* As4Se5 (P21): r2SCAN, static, by perturbation theory static SHG d_max (parallel polarizations) 16.04 pm/V, powder-averaged static SHG coefficient 9.04 pm/V
* InGaS3 (indium gallium sulfide) (Cmc21): r2SCAN, static, by perturbation theory static SHG d_max (parallel polarizations) 6.46 pm/V, powder-averaged static SHG coefficient 5.32 pm/V
* BaTiSi3O9 (P-6c2): r2SCAN, static, by perturbation theory static SHG d_max (parallel polarizations) 0.92 pm/V, powder-averaged static SHG coefficient 0.63 pm/V
* orthorhombic AgInS2: r2SCAN, static, by perturbation theory static SHG d_max (parallel polarizations) 13.23 pm/V, powder-averaged static SHG coefficient 6.00 pm/V
* chalcopyrite InGaP2 (I-42d): r2SCAN, static, by perturbation theory static SHG d_max (parallel polarizations) 64.26 pm/V, powder-averaged static SHG coefficient 47.03 pm/V